{"formula": "4H-carborundum", "case": "vanadium-on-silicon substitution adjacent to a sulfur-on-carbon substitution, ground-state configuration in each charge state", "xc": "DD-r2SCAN", "remark": "not checked against measurements", "minimum principal component of the elastic dipole tensor for q = 0 (positive = expansive) [eV]": 9.8, "intermediate principal elastic dipole component, charge 0 (sign convention: positive = expansive) [eV]": 27.0, "maximum eigenvalue of the elastic dipole tensor Pij for q = 0 (positive = expansive) [eV]": 27.9}
{"formula": "N-on-O substitution close to the Al₂O₃/Al₀.₂₅Ga₀.₇₅N(0001) heterointerface", "case": "1.7 Å into the amorphous Al2O3 from interface 2, the N face, (000-1), of Al0.25Ga0.75N against Al2O3, at a site bonded to 3 Al, Fermi level at the VBM of Al0.25Ga0.75N, against N2 molecules and O2 molecules", "xc": "HISS", "remark": "one site in one model; the defect moves or rebonds away from this site; not checked against measurements", "formation energy of the defect with charge q = -1 [eV]": 7.07}
{"formula": "gaseous GaMe2(NMe2)", "case": "name: (dimethylamido)dimethylgallium", "xc": "binary-encounter-Bethe (BEB) theory on G0W0 levels//ωB97X-D3(BJ)", "remark": "not checked against measurements", "total electron-impact ionization cross section at 10 eV [Å²]": 0.332, "total electron-impact ionization cross section at 12 eV [Å²]": 1.04, "total electron-impact ionization cross section at 15 eV [Å²]": 2.76, "total electron-impact ionization cross section at 20 eV [Å²]": 6.94, "total electron-impact ionization cross section at 30 eV [Å²]": 12.8, "total electron-impact ionization cross section at 50 eV [Å²]": 17.5}
{"formula": "ordered Hf₀.₅Zr₀.₅O₂", "sg": "Pc, no. 7", "case": "point defect Ag_Hf, polar orthorhombic phase, Hf and Zr in alternate (001) planes, charge 0, spin 1/2, about C1 symmetry, nucleus: Hf with 8 O at 2.04 to 2.69 Å, 2.69 Å from the atom with the most spin", "xc": "PBEsol on HSE06 geometries", "remark": "hardly checked against measurements for such a metal; the isotropic part lacks core polarization", "isotropic hyperfine coupling constant of ¹⁷⁷Hf [MHz]": -5.92, "axial part (A∥ − A_iso)/2 of the ¹⁷⁷Hf hyperfine tensor [MHz]": -0.20}
{"formula": "bixbyite indium sesquioxide", "case": "Mo_In–Ga_In pair, charge +3, on the In site with 6 O at 2.13 to 2.23 Å, atom: O with 1 Mo at 1.81 Å and 2 In at 2.30 to 2.39 Å, 1.8 Å from the defect", "xc": "DFT-r2SCAN", "ground-state Bader charge of O [e]": -1.07, "defect-induced change in the Bader charge on oxygen [e]": 0.22}
{"formula": "AbbA BcA stacking of PtSSe (Se-Pt-S, bottom to top) on GaS", "case": "stacking listed bottom to top, anions in uppercase, layers strained to a common in-plane lattice constant", "xc": "rev-vdW-DF2", "remark": "not checked against measurements", "VBM relative to the vacuum level above [eV]": -6.548, "vacuum-aligned CBM (top-side vacuum reference) [eV]": -5.028}
{"formula": "thermal ALD of Pt on Pt(111) using Pt(acac)2 and HCOOH", "case": "doses: 10 Pa for 2 s then 100 Pa for 10 s, with 5 s purges, acac: acetylacetonate", "xc": "a mean-field microkinetic model on rev-vdW-DF2 (worse than guessing on published processes)", "remark": "this model missed its lab check; the model has no sink for the precursor's carbon, so any that stays limits growth; no sign that the precursor is stable; the precursor may go on decomposing, so the real window may end far lower; the film may be impure", "high-temperature end of the ALD window for a scan from 50 to 400 °C [°C]": 400}
{"formula": "gas-phase dissociative electron attachment e⁻ + MoCl(PMe3) → Mo(PMe3)⁻ (as loosely held pieces) + Cl", "xc": "CCSD(T)//ωB97X-D3(BJ)", "remark": "not checked against measurements", "0 K thermochemical threshold energy [eV]": 4.54}
{"formula": "transition state in the aqueous cleavage of the Si-H bond of Si(GeH3)3-H (a cluster model of SiGe) by acid hydrolysis with H3O⁺", "case": "3 further explicit waters, etchant at 1 mol/L, direct path with no adduct; at this point: Si-O forms, Si-H breaks and 3 H transfers", "xc": "ωB97M-V/SMD//B3LYP-D4", "WBI(Si–H_leaving)": 0.38, "IAO partial charge of the central Si [e]": 0.34, "IAO partial charge of the leaving hydrogen atom [e]": -0.19, "Wiberg bond index of the forming Si–O bond": 0.31}
{"formula": "a-SiO₂ with 1.4 free OH/nm²", "case": "one impact of a neutral 25 eV O atom, incident along the normal, aimed at a point 0.1 Å from the highest Si atom, on a line that passes 1.28 Å from O at the top and 1.96 Å from H 0.1 Å above the top, slab at 0 K", "xc": "RPBE molecular dynamics", "remark": "not checked against measurements; one trajectory, not a mean; a learned potential made the glass", "post-relaxation number of broken bonds between the remaining slab atoms": 0.00}
{"formula": "an extra Al atom in amorphous Hf2Si2O5N2", "case": "mean over cells' lowest sites", "xc": "r2SCAN+rVV10 on r2SCAN geometries", "remark": "not checked against measurements; a learned potential made the glass; charge or spin leaves the guest in some cells; a charge between them is left out, as it didn't stay on the guest", "(+3/+1) thermodynamic transition level above the valence band edge [eV]": 2.11}
{"formula": "hexagonal molybdenum monophosphide", "sg": "P-6m2, no. 187", "case": "point defect Clᵢ, most favorable position, Cl surrounded by 3 Mo and 6 P atoms, supplied by HCl decomposition with H₂ evolution", "xc": "RPBE on rescaled r2SCAN geometries", "remark": "not checked against measurements", "E_sol (no ZPE) [eV]": 7.53, "solution energy E_sol with r²SCAN ZPE [eV]": 7.56}